According to r2SCAN, MgVAsO6 [Cm, No. 8] has an enthalpy of formation of -2.18 eV/atom.
At the PBE level, Cd2Sn2SeTe3 [P4/mmm, No. 123] shows an enthalpy of formation of -0.32 eV/atom.
According to PBEsol, La2CoO4 [I4/mmm, No. 139] has an enthalpy of formation of -2.68 eV/atom.
According to PBE, Ag2In [P6_3/mmc, No. 194] has an enthalpy of formation of 0.00 eV/atom.